DFT results

When the Cl_O defect in pre-perovskite lead titanate (site 8h at 0.26 0.55 0) is calculated with r2SCAN with HSE06 band edges, the emission FWHM at room temperature for hole capture in charge state 0 is 0.59 eV.
We ran r2SCAN with HSE06 band edges on the Fe_Al defect in AgCd₂AlS₄ (silver cadmium aluminum sulfide) [No. 121] and found that its emission FWHM at room temperature for hole capture in charge state -1 is 0.28 eV.
When the Al_Be defect in SiS2-type beryllium iodide is calculated with r2SCAN+rVV10 with HSE06 band edges, the emission FWHM at room temperature for hole capture in charge state 0 is 0.56 eV.
We ran r2SCAN+rVV10 with HSE06 band edges on F on S's site in MoSeS [P-3m1] and found that its emission FWHM at room temperature for electron capture in charge state +1 is 0.26 eV.
When the Cl_F defect in cubic barium fluoride [No. 225] is calculated with r2SCAN with HSE06 band edges (remark: further charges may be stable), the emission FWHM at room temperature for electron capture in charge state +2 is 1.21 eV.
We ran r2SCAN+rVV10 with HSE06 band edges on the Sb_In defect in InGa₂Sb₃ (indium gallium antimonide) [No. 9] (remark: further charges may be stable) and found that its emission FWHM at room temperature for electron capture in charge state +2 is 0.20 eV.
We ran r2SCAN with HSE06 band edges on the Si_B defect in alpha-rhombohedral boron (site 18h at 0.14 0.86 0.14) and found that its emission FWHM at room temperature for hole capture in charge state 0 is 0.48 eV.
When the Va_Tb defect in Tb₃ONSe₂ [No. 12] (site 4i at 0.19 0 0.68) is calculated with r2SCAN with HSE06 band edges, the emission FWHM at room temperature for electron capture in charge state -2 is 0.47 eV.
When the Va_O defect in ordered AgIn₀.₅Al₀.₅O₂ [No. 164] (site 2d at 1/3 2/3 0.09) is calculated with r2SCAN with HSE06 band edges (remark: further charges may be stable), the emission FWHM at room temperature for electron capture in charge state +1 is 0.38 eV.
When the Sn_Se defect in 2H-tungsten diselenide is calculated with DD-RSH-CAM, the emission FWHM at room temperature for electron capture in charge state 0 is 0.21 eV.
When the Eu_Ca defect in titanite-type CaGe₂O₅ [No. 15] is calculated with r2SCAN with HSE06 band edges, the emission FWHM at room temperature for hole capture in charge state 0 is 0.52 eV.
We ran r2SCAN with HSE06 band edges on the Zr_La defect in Ca₂LaNbO₆ (calcium lanthanum niobium oxide) [No. 7] (remark: further charges may be stable) and found that its emission FWHM at room temperature for hole capture in charge state 0 is 0.66 eV.
We ran r2SCAN with HSE06 band edges on the F_S defect in wurtz-stannite Li₂CdSnS₄ (site 2a at 0 0.34 0.11) (remark: further charges may be stable) and found that its emission FWHM at room temperature for hole capture in charge state -1 is 0.52 eV.
When the C_O defect in Ag₃BiO₃ (silver bismuth oxide) [No. 80] (site 8b at 0.04 0.91 0.66) is calculated with r2SCAN with HSE06 band edges, the emission FWHM at room temperature for hole capture in charge state -2 is 0.31 eV.
When Mo on In's site in bixbyite In2O3 [Ia-3] (site 24d at 0.28 0 0.25) is calculated with r2SCAN with HSE06 band edges (remark: further charges may be stable), the emission FWHM at room temperature for hole capture in charge state +2 is 0.59 eV.
We ran hybrid DFT (HSE06) on the P_Al defect in ordered In₀.₂₅Al₀.₇₅P [No. 215] and found that its emission FWHM at room temperature for hole capture in charge state +1 is 0.33 eV.